Computed values

| Compound | Symmetry | Case | measured | Theory | Computed VBM–CBM gap [eV] |
|---|---|---|---|---|---|
| Ag2Ba | Cmmm | - | - | HISS | 0.00 |
| Sr2FeMoO6 | P4/mmm | P4/mmm order with 33% unlike pairs | Sr2FeMoO6 (double perovskite, P4/mmm): band gap = 0 eV (metallic, no gap) | PBEsol+DMFT | 0.00 |
| Ba2BiPO6 | Fm-3m | - | - | HSE | 3.91 |
| PdCoB2 | P21/c | +2% uniaxial deformation along [010], cell otherwise fixed | - | BEEF-vdW | 0.00 |